Q: What does r2SCAN+rVV10 give for C4H6CdN8S2 in P21/c?
A: The bulk over shear modulus is 2.02, the longitudinal sound speed is 4.07 km/s, the transverse sound speed is 2.22 km/s, the mean sound speed is 2.48 km/s, the Debye temperature is 332 K and the minimum lattice thermal conductivity is 0.96 W/(m K).

Q: What does r2SCAN+rVV10 give for Pr₂Co₂I (praseodymium cobalt iodide) in P6₃/mmc, #194 (remark: metallic, and in good metals electrons carry most of the heat)?
A: The bulk over shear modulus is 2.06, the longitudinal sound speed is 3.72 km/s, the transverse sound speed is 2.02 km/s, the mean sound speed is 2.25 km/s, the Debye temperature is 229 K and the minimum lattice thermal conductivity is 0.50 W/(m K).

Task: estimate the r²SCAN result for HfOS in P4/nmm, #129.
Answer: bulk over shear modulus 1.90, longitudinal sound speed 5.85 km/s, transverse sound speed 3.25 km/s, mean sound speed 3.62 km/s, Debye temperature 453 K and minimum lattice thermal conductivity 1.2 W/(m K)

Task: estimate the r²SCAN result for FeGaV3Se8 in R3m (remark: metallic, and in good metals electrons carry most of the heat).
Answer: bulk over shear modulus 1.75, longitudinal sound speed 4.27 km/s, transverse sound speed 2.43 km/s, mean sound speed 2.70 km/s, Debye temperature 293 K and minimum lattice thermal conductivity 0.67 W/(m K)

Q: What does r²SCAN give for intermetallic CuAgAu₄Zn₂ in R3̄m, #166 (remark: metallic, and in good metals electrons carry most of the heat)?
A: The bulk over shear modulus is 7.85, the longitudinal sound speed is 3.33 km/s, the transverse sound speed is 1.10 km/s, the mean sound speed is 1.25 km/s, the Debye temperature is 148 K and the minimum lattice thermal conductivity is 0.49 W/(m K).

Q: What does r2SCAN+rVV10 give for Rb2TlCl3 in Immm?
A: The bulk over shear modulus is 2.54, the longitudinal sound speed is 2.83 km/s, the transverse sound speed is 1.44 km/s, the mean sound speed is 1.61 km/s, the Debye temperature is 148 K and the minimum lattice thermal conductivity is 0.30 W/(m K).

Task: estimate the r²SCAN result for intermetallic BaIr₂In₅ in Immm, #71 (remark: metallic, and in good metals electrons carry most of the heat).
Answer: bulk over shear modulus 2.18, longitudinal sound speed 3.28 km/s, transverse sound speed 1.75 km/s, mean sound speed 1.95 km/s, Debye temperature 201 K and minimum lattice thermal conductivity 0.45 W/(m K)

Q: What does r²SCAN give for InZn₂Au₂AgY₃ in Amm2, #38 (remark: metallic, and in good metals electrons carry most of the heat)?
A: The bulk over shear modulus is 2.76, the longitudinal sound speed is 3.87 km/s, the transverse sound speed is 1.91 km/s, the mean sound speed is 2.15 km/s, the Debye temperature is 231 K and the minimum lattice thermal conductivity is 0.56 W/(m K).

Task: estimate the r2SCAN+rVV10 result for C₉H₁₄N₂O₂S₂ in P1̄, #2.
Answer: bulk over shear modulus 2.97, longitudinal sound speed 3.37 km/s, transverse sound speed 1.63 km/s, mean sound speed 1.83 km/s, Debye temperature 256 K and minimum lattice thermal conductivity 0.82 W/(m K)

Q: What does r²SCAN give for intermetallic Ba₃Zn₂In₉ in Immm, #71 (remark: metallic, and in good metals electrons carry most of the heat)?
A: The bulk over shear modulus is 1.95, the longitudinal sound speed is 3.12 km/s, the transverse sound speed is 1.72 km/s, the mean sound speed is 1.92 km/s, the Debye temperature is 187 K and the minimum lattice thermal conductivity is 0.39 W/(m K).

Q: What does r²SCAN give for ZnCu₂SiTe₂Se₂ in C2, #5?
A: The bulk over shear modulus is 2.15, the longitudinal sound speed is 4.30 km/s, the transverse sound speed is 2.30 km/s, the mean sound speed is 2.57 km/s, the Debye temperature is 267 K and the minimum lattice thermal conductivity is 0.60 W/(m K).

Q: What does r²SCAN give for ScPd₇Ge₂ (scandium palladium germanide) in I4/mmm, #139 (remark: metallic, and in good metals electrons carry most of the heat)?
A: The bulk over shear modulus is 3.04, the longitudinal sound speed is 4.85 km/s, the transverse sound speed is 2.32 km/s, the mean sound speed is 2.61 km/s, the Debye temperature is 307 K and the minimum lattice thermal conductivity is 0.83 W/(m K).